Calculated properties

Q: What does DFT (PBEsol) give for HfZrNi4 (No. 164) (remark: without LO-TO splitting)?
A: The highest optical phonon frequency at Γ is 342 cm^-1.

Q: What does MACE-MPA-0 (machine-learned potential) give for Zn6NAsBi2 (Fm-3m) (remark: without LO-TO splitting)?
A: The highest optical phonon frequency at Γ is 340 cm^-1.

Task: estimate the DFT (PBEsol) result for CsO2I (No. 15) (remark: without LO-TO splitting).
Answer: highest optical phonon frequency at Γ 668 cm^-1

Task: estimate the PET-OMat-S (machine-learned potential) result for Hg5ZnSe5Te (No. 143) (remark: without LO-TO splitting).
Answer: highest optical phonon frequency at Γ 177 cm^-1

Q: What does DFT (r2SCAN) give for Hf8W (No. 139) (remark: without LO-TO splitting)?
A: The highest optical phonon frequency at Γ is 150 cm^-1.

Task: estimate the PET-OMat-S (machine-learned potential) result for MgCd3Zr4Bi4 (No. 38) (remark: without LO-TO splitting).
Answer: highest optical phonon frequency at Γ 216 cm^-1

Task: estimate the PET-MAD-S 1.6 (machine-learned potential) result for CaVAsO6 (No. 149) (remark: without LO-TO splitting).
Answer: highest optical phonon frequency at Γ 727 cm^-1

Q: What does r2SCAN+D3(BJ) give for C10H18Br2N4S2Sn (No. 2) (at 2 GPa) (remark: without LO-TO splitting)?
A: The highest optical phonon frequency at Γ is 3423 cm^-1.

Task: estimate the DFT (PBEsol) result for Cu4CdHgBr8 (No. 38) (remark: without LO-TO splitting).
Answer: highest optical phonon frequency at Γ 178 cm^-1

Task: estimate the SevenNet-l3i5 (machine-learned potential) result for YFe2CoC (No. 123) (remark: without LO-TO splitting).
Answer: highest optical phonon frequency at Γ 450 cm^-1

Task: estimate the hybrid DFT (HSE06) result for LuSc2ZnN (No. 123) (remark: without LO-TO splitting).
Answer: highest optical phonon frequency at Γ 458 cm^-1

Task: estimate the r2SCAN+D3(BJ) result for C8H28F6N2O4V2 (P-1) (remark: without LO-TO splitting).
Answer: highest optical phonon frequency at Γ 3358 cm^-1